First-principles data

Mn2RuSn3 (Cmmm) by r2SCAN meta-GGA -> V/N 19.9 Å^3/atom
zinc-blende GeSi (F-43m) by r2SCANh -> V/N 21.2 Å^3/atom
Ta3Au4 (I4/mmm) by r2SCAN meta-GGA -> V/N 17.4 Å^3/atom
Zr3Te2S4 (P3m1) by HSE06 hybrid DFT -> V/N 28.3 Å^3/atom
MgCu8 (I4/mmm) by r2SCAN meta-GGA -> V/N 12.1 Å^3/atom
AgSi15B8P8 (C2) by r2SCAN meta-GGA -> V/N 15.4 Å^3/atom
Ba2NiSi3 (P-62m) by r2SCAN meta-GGA -> V/N 24.4 Å^3/atom
Co3Sn5Si (C2/m) by r2SCAN meta-GGA -> V/N 20.2 Å^3/atom
PaVB4 (Cmmm) by r2SCAN meta-GGA -> V/N 10.3 Å^3/atom
Mn4Al3 (I4/mmm), non-spin-polarized by r2SCAN meta-GGA -> V/N 11.8 Å^3/atom
KCu7Ga8O16 (C2/m) by r2SCAN meta-GGA -> V/N 11.2 Å^3/atom
Hf5NiSn3 (P63/mcm) by GGA-PBEsol -> V/N 19.8 Å^3/atom